Calculated properties

Sc2Ta2GaAs (F222, No. 22), (110) slab, 6.8 Å slab by PBE => density of states within about 0.2 eV of the Fermi energy 0.765 states/eV per atom
Ag (R-3m, No. 166), (11-20) slab, 4.3 Å slab by r²SCAN => density of states within about 0.2 eV of the Fermi energy 0.252 states/eV per atom
Sr2HfRuO6 (I4/m, No. 87) by PW91 => density of states within about 0.2 eV of the Fermi energy 0.263 states/eV per atom, degree of spin polarisation around E_F -98.27 %, maximum local spin moment 1.352 μB
TiSi, (010)-oriented film, ~8 Å thick, outermost Ti replaced by Ta by PBE => density of states within about 0.2 eV of the Fermi energy 0.679 states/eV per atom